Calculated properties

N on C's site next to a vacancy of Si in 4H-SiC in P63mc (4H polytype, charge -1, spin 1, on the hexagonal site of C and the quasi-cubic site of Si, about Cs symmetry, nucleus: C with 3 Si at 1.82 to 1.83 Å, 3.31 Å from the atom with the most spin) was studied in DD-PBE0 on HSE06 geometries, where its ¹³C isotropic hyperfine parameter a_iso equals 62.3 MHz, its ¹³C anisotropic hyperfine parameter b (A∥ = a + 2b) equals 20.5 MHz and its site spin magnetisation (Voronoi-cell integration) equals 0.470 electrons.
Within r2SCAN+rVV10, B in place of Hf at the 180° domain wall on (010) in polar orthorhombic (Pca21) Hf0.5Zr0.5O2 (with the tetragonal pattern reversed and the polar layers in register, which is locally Pbca, cations ordered in planes that alternate along c, charge -1, defect at (0, 0, 0) of the non-polar parent's cell, one defect per 53 Å² of wall, wall moving with oxygen crossing the cation plane) (remark: not checked against measurements; an upper bound; uncorrected for its images' field, which can attract the wall) is found to have a domain-wall step barrier through the defect, easier direction of 1.902 eV, a domain-wall step barrier through the defect, harder direction of 1.928 eV, an overall DW propagation barrier across the defect site (easier direction) of 1.957 eV and an overall migration barrier of the domain wall past the defect in the harder direction of 1.957 eV.